Computed values

When Pt4ZnO8 in #166 is calculated with r2SCAN, the V/N is 13.0 Å^3/atom.
We ran HSE06 on CoCuAuNi2 in #99 (under biaxial strain of -0.8% in the (001) plane) (remark: doubtful: the cell isn't fully relaxed) and found that its V/N is 13.2 Å^3/atom.